DFT results

According to HSE06 hybrid DFT, Sr on Zr's site next to a vacancy of O in monoclinic ZrO2 [P21/c] (charge +1, spin 1/2, on the O site with 3 Zr at a mean 2.09 Å, about C1 symmetry, nucleus: O with 3 Zr at 2.10 to 2.19 Å, 1 O at 2.24 Å and 1 Sr at 2.40 Å, 2.24 Å from the atom with the most spin) (remark: this charge is never the stable one) has a ¹⁷O principal hyperfine coupling constant (smallest in magnitude) of 0.59 MHz, an intermediate-magnitude principal value of the ¹⁷O hyperfine tensor of 0.76 MHz, an oxygen-17 hyperfine interaction tensor eigenvalue farthest from zero of -99.9 MHz and a core correction A_1c to the ¹⁷O Fermi-contact hyperfine coupling of 28.5 MHz.

At the HSE06 hybrid DFT level, a N atom occupying an O lattice site complexed with an O vacancy defect in tetragonal germanium dioxide (charge 0, spin 1/2, about C2v symmetry, nucleus: O with 3 Ge at 1.87 to 1.93 Å, 1.87 Å from the atom with the most spin, mean of 4 alike) (remark: this charge is never the stable one) shows a ¹⁷O principal hyperfine coupling constant (smallest in magnitude) of -37.3 MHz, an intermediate-magnitude principal value of the ¹⁷O hyperfine tensor of -37.5 MHz, an oxygen-17 hyperfine interaction tensor eigenvalue farthest from zero of -54.4 MHz and a core correction A_1c to the ¹⁷O Fermi-contact hyperfine coupling of 3.80 MHz.

According to HSE06 hybrid DFT, F on O's site next to Sr on Hf's site in HfO2 [Pca21] (charge 0, spin 1/2, on the O site with 3 Hf at a mean 2.10 Å, about C1 symmetry, nucleus: O with 1 O at 2.07 Å, 2 Hf at 2.08 Å and 1 Sr at 2.33 Å, with the most spin) (remark: this charge is never the stable one; the electron may be partly the host's own) has a ¹⁷O principal hyperfine coupling constant (smallest in magnitude) of 40.1 MHz, an intermediate-magnitude principal value of the ¹⁷O hyperfine tensor of 41.1 MHz, an oxygen-17 hyperfine interaction tensor eigenvalue farthest from zero of -249 MHz and a core correction A_1c to the ¹⁷O Fermi-contact hyperfine coupling of 82.7 MHz.

According to HSE06 hybrid DFT, a Ni atom occupying a Ti lattice site in rutile titanium dioxide (charge +2, spin 1, about Cs symmetry, nucleus: O with 1 Ni at 1.86 Å and 2 Ti at 2.20 to 2.22 Å, with the most spin, mean of 2 alike) (remark: a lower, rearranged state exists; the ground state is unsure) has a ¹⁷O principal hyperfine coupling constant (smallest in magnitude) of 33.2 MHz, an intermediate-magnitude principal value of the ¹⁷O hyperfine tensor of 42.2 MHz, an oxygen-17 hyperfine interaction tensor eigenvalue farthest from zero of -159 MHz and a core correction A_1c to the ¹⁷O Fermi-contact hyperfine coupling of 60.2 MHz.

According to HSE06 hybrid DFT, a Si atom occupying a Hf lattice site complexed with an O vacancy defect in ordered Hf0.5Zr0.5O2 [Pc] (polar orthorhombic phase, Hf and Zr in alternate (001) planes, charge -1, spin 1/2, on the O site with 2 Hf and 1 Zr at a mean 2.11 Å, about C1 symmetry, nucleus: O with 2 Zr at 2.07 to 2.12 Å and 1 Hf at 2.13 Å, 2.77 Å from the atom with the most spin) has a ¹⁷O principal hyperfine coupling constant (smallest in magnitude) of -24.2 MHz, an intermediate-magnitude principal value of the ¹⁷O hyperfine tensor of -24.4 MHz, an oxygen-17 hyperfine interaction tensor eigenvalue farthest from zero of -33.1 MHz and a core correction A_1c to the ¹⁷O Fermi-contact hyperfine coupling of 1.86 MHz.

According to HSE06 hybrid DFT, a Mn atom occupying an Al lattice site in alpha-alumina [R-3c] (charge 0, spin 2, about C1 symmetry, nucleus: O with 3 Al at 1.87 to 2.00 Å and 1 Mn at 1.88 Å, 1.88 Å from the atom with the most spin) has a ¹⁷O principal hyperfine coupling constant (smallest in magnitude) of 0.08 MHz, an intermediate-magnitude principal value of the ¹⁷O hyperfine tensor of -1.16 MHz, an oxygen-17 hyperfine interaction tensor eigenvalue farthest from zero of 6.25 MHz and a core correction A_1c to the ¹⁷O Fermi-contact hyperfine coupling of -0.21 MHz.

According to HSE06 hybrid DFT, a Hf atom occupying an Al lattice site complexed with an O atom occupying a N lattice site in w-aluminum nitride (charge +1, spin 1/2, about C1 symmetry, nucleus: O with 3 Al at 1.86 to 2.02 Å and 1 Hf at 2.13 Å, part of the defect, 2.13 Å from the atom with the most spin) has a ¹⁷O principal hyperfine coupling constant (smallest in magnitude) of -60.6 MHz, an intermediate-magnitude principal value of the ¹⁷O hyperfine tensor of -61.0 MHz, an oxygen-17 hyperfine interaction tensor eigenvalue farthest from zero of -91.3 MHz and a core correction A_1c to the ¹⁷O Fermi-contact hyperfine coupling of 6.58 MHz.

According to HSE06 hybrid DFT, Na on Zn's site next to Na on Zn's site in wurtzite ZnO [P63mc] (charge -1, spin 1/2, about Cs symmetry, nucleus: O with 2 Zn at 1.98 Å and 2 Na at 2.25 to 2.27 Å, with the most spin) has a ¹⁷O principal hyperfine coupling constant (smallest in magnitude) of 80.1 MHz, an intermediate-magnitude principal value of the ¹⁷O hyperfine tensor of 82.1 MHz, an oxygen-17 hyperfine interaction tensor eigenvalue farthest from zero of -299 MHz and a core correction A_1c to the ¹⁷O Fermi-contact hyperfine coupling of 108 MHz.

At the HSE06 hybrid DFT level, a Zn atom occupying a Ga lattice site complexed with a Zr atom occupying a Ga lattice site in monoclinic gallium oxide (charge +1, spin 1/2, on the Ga site with 4 O at a mean 1.84 Å and the Ga site with 6 O at a mean 2.00 Å, about C1 symmetry, nucleus: O with 3 Ga at 1.87 to 2.03 Å, 2.38 Å from the atom with the most spin) shows a ¹⁷O principal hyperfine coupling constant (smallest in magnitude) of -12.8 MHz, an intermediate-magnitude principal value of the ¹⁷O hyperfine tensor of -12.9 MHz, an oxygen-17 hyperfine interaction tensor eigenvalue farthest from zero of -141 MHz and a core correction A_1c to the ¹⁷O Fermi-contact hyperfine coupling of 36.6 MHz.

According to HSE06 hybrid DFT, Tc on Mg's site in MgO [Fm-3m] (charge 0, spin 1/2, about D4h symmetry, nucleus: O with 5 Mg at 2.07 to 2.12 Å and 1 Tc at 2.15 Å, 2.15 Å from the atom with the most spin, mean of 4 alike) has a ¹⁷O principal hyperfine coupling constant (smallest in magnitude) of 4.55 MHz, an intermediate-magnitude principal value of the ¹⁷O hyperfine tensor of 5.89 MHz, an oxygen-17 hyperfine interaction tensor eigenvalue farthest from zero of -12.6 MHz and a core correction A_1c to the ¹⁷O Fermi-contact hyperfine coupling of 3.39 MHz.